Computed values

With r2SCAN meta-GGA, we obtain for AlAu₆Ta₂ in Fmmm a calculated Eg of 0.00 eV.

Calculations on ordered Mg₀.₅Zn₀.₅GaAlTeSe₃ in P3̄m1 with HSE06 hybrid DFT yield a calculated Eg of 1.53 eV.

Calculations on MgMoO3 in P-1 with r²SCANh yield a calculated Eg of 0.91 eV.

Calculations on KBeSb in P63/mmc with HSE06 hybrid DFT yield a calculated Eg of 1.37 eV.

With HSE06 hybrid DFT, we obtain for CsGaS₂-mC16 in C2/c a calculated Eg of 4.30 eV.

With r²SCAN+rVV10, we obtain for Au₂BiTh₅ in I4/mcm a calculated Eg of 0.00 eV.

Calculations on Ag₃NbSe₄ in P4̄2m (spin-paired calculation) with r2SCAN meta-GGA yield a calculated Eg of 1.25 eV.

Calculations on Ir₃O₁₄TaY₄ in R3̄m with r2SCAN meta-GGA yield a calculated Eg of 0.06 eV.